slab model of the tetragonal Hf$_{0.5}$Zr$_{0.5}$O$_2$ (112) surface (P42/nmc, free-standing, 8 cation layers), indexed on a 3.6 × 3.6 × 5.2 Å cell, Hf and Zr in alternate planes, at -1.5% biaxial strain, bare / r²SCAN+rVV10 (remark: not checked against measurements; the k-mesh can miss a band edge) / ionisation energy I (mean of top and bottom faces) 6.31 eV / electron affinity χ (two-surface average) 2.52 eV / computed band gap (counting any surface states) 3.79 eV